Calculated properties

## carbonyl sulfide (R3m)
BSE on r2SCAN results
X-ray linear dichroism (XLD) at the oxygen K edge: 9.00 Mb
Bethe-Salpeter exciton binding energy E_b of the first O 1s absorption peak: 5.4 eV